First-principles data

Formula	Space group	Case	Method	Remark	Result
MgCd4S5	R3m	-	r2SCAN and r2SCAN+rVV10	signs depend on the cell's orientation	r$_{33}$ 2.48 pm/V; r$_{22}$ -2.23 pm/V; r$_{13}$ -1.53 pm/V; r$_{51}$ -1.52 pm/V
orthorhombic CuYBaTe$_3$	Cmcm	-	r²SCAN	-	temperature derivative of the energy gap at 300 K 0.01 meV/K; zero-point motion correction to the bandgap -33 meV; band gap renormalization at 300 K -25 meV; change in band gap from 0 to 300 K 8 meV; mean optical dielectric constant 8.10
triclinic Lu$_5$Gd$_3$O$_{12}$	P1	-	r2SCAN and HSE06	-	maximum e$_{33}$ over all directions 0.10 C m⁻²; maximum longitudinal piezoelectric strain constant 0.5 pC/N; largest shear piezoelectric strain coefficient 0.8 pC/N; abs(d$_h$) 0.3 pC/N; maximum longitudinal piezoelectric voltage coefficient 4.2 mV m/N; maximum k_t² 0.0 %
triclinic CuCo$_2$As$_2$O$_8$	P$\bar{1}$	at 300 kelvin	r2SCAN+U	-	percentage ratio of third-order to harmonic forces under classical thermal sampling 16; % of heat-carrying phonon scattering from 4ph processes 7; percentage of lattice thermal conductivity from wave-like tunnelling 4
monoclinic BaSi$_7$N$_{10}$	Pc	Si 2p3/2	HSE	-	E$_B$ measured from E$_{VBM}$ 99.32 eV
Ca2MgPtO6	P21/c	at 300 K	r²SCAN	-	lattice thermal conductivity κ$_L$ 5.3 W/(m K); isotopically pure lattice thermal conductivity 5.3 W/(m K); κ$_{lat}$ (grain size 100 nm) 3.7 W/(m K); phonon thermal diffusivity D$_{ph}$ 1.9 mm²/s; C$_V$ 2.83 MJ/(m³ K); heat-capacity-weighted phonon–phonon linewidth in per cent of frequency 2.0
monoclinic V$_2$ZrSe$_4$	Cm	at 600 kelvin	r²SCAN	-	percentage ratio of third-order to harmonic forces under classical thermal sampling 25; % of heat-carrying phonon scattering from 4ph processes 7; percentage of lattice thermal conductivity from wave-like tunnelling 6
rhombohedral InY$_3$O$_6$	R$\bar{3}$	-	r²SCAN	-	wavenumber of the most intense infrared band 340 1/cm; band strength A of the most intense IR absorption 2127 km/mol; summed IR intensity ΣI_IR 7820 km/mol; maximum polar-mode LO frequency ω$_{LO}$ 628 1/cm
K6CuSi2O8	P-1	-	r²SCAN	-	root-mean-square displacement of K along one axis at 0 K 0.061 Å; root-mean-square displacement of Cu along one axis at 0 K 0.043 Å; root-mean-square displacement of Si along one axis at 0 K 0.046 Å; root-mean-square displacement of O along one axis at 0 K 0.064 Å
rhombohedral MgCuF$_6$	R$\bar{3}$	-	r2SCAN and HSE06	-	total (electronic + ionic) dielectric constant 6.0
orthorhombic SnBaOTe	Pnma	-	r2SCAN+rVV10 and r2SCAN	-	mean polar LO phonon energy 21 meV
cubic RhMoTa$_2$	Fm$\bar{3}$m	-	PBEsol + spin-orbit coupling	-	ħω_p 5.1 eV; root mean square electron velocity on the Fermi surface 0.42 ×10⁶ m/s; logarithmic moment ω$_{ln}$ of the Eliashberg function 14 meV; Allen–Dynes root-mean-square phonon frequency ω$_2$ 16 meV; product λ⟨ω²⟩ of electron-phonon coupling strength and mean-square phonon energy 210 meV²; phonon energy at which the cumulative electron-phonon coupling λ(ω) reaches half its total 13 meV